First-principles data

When As_O in rutile SnO₂ in P4₂/mnm (q = +5, off-site relaxation to a geometry resembling As_i + neighboring vacancy) is calculated with DFT-r2SCAN (remark: its structure depends on the supercell's size), the on-site spring constant k_min of arsenic in the most compliant direction is 17.9 eV/Å², the intermediate principal value of the onsite force-constant tensor Φii of the arsenic atom is 26.4 eV/Å² and the on-site spring constant k_max of arsenic in the direction of greatest stiffness is 30.0 eV/Å².